Calculated properties

Calculations on Ti3Pd2In2 in R-3m with DFT-r2SCAN yield a reflectivity (450 nm) of 48 %, a reflectivity (550 nm) of 50 %, a reflectivity (633 nm) of 53 % and a reflectivity (650 nm) of 53 %.
With DFT-r2SCAN, we obtain for ThIn in Pbcm a reflectivity (450 nm) of 58 %, a reflectivity (550 nm) of 63 %, a reflectivity (633 nm) of 62 % and a reflectivity (650 nm) of 62 %.
Calculations on CaCuP in P-6m2 with DFT-r2SCAN yield a reflectivity (450 nm) of 45 %, a reflectivity (550 nm) of 40 %, a reflectivity (633 nm) of 37 % and a reflectivity (650 nm) of 36 %.
Calculations on CaIr2In9 in P6/mmm with DFT-r2SCAN yield a reflectivity (450 nm) of 62 %, a reflectivity (550 nm) of 63 %, a reflectivity (633 nm) of 63 % and a reflectivity (650 nm) of 63 %.
With DFT-r2SCAN, we obtain for Pt2Cu2ZnGa2 in C2/m a reflectivity (450 nm) of 50 %, a reflectivity (550 nm) of 59 %, a reflectivity (633 nm) of 61 % and a reflectivity (650 nm) of 62 %.
With DFT-r2SCAN, we obtain for Ti4ZnInO2 in P-6m2 a reflectivity (450 nm) of 52 %, a reflectivity (550 nm) of 58 %, a reflectivity (633 nm) of 57 % and a reflectivity (650 nm) of 57 %.
Calculations on Ni3RhPt4 in I4/mmm with DFT-r2SCAN yield a reflectivity (450 nm) of 68 %, a reflectivity (550 nm) of 71 %, a reflectivity (633 nm) of 74 % and a reflectivity (650 nm) of 74 %.
With DFT-r2SCAN, we obtain for InZrSeS in R3m a reflectivity (450 nm) of 38 %, a reflectivity (550 nm) of 39 %, a reflectivity (633 nm) of 29 % and a reflectivity (650 nm) of 26 %.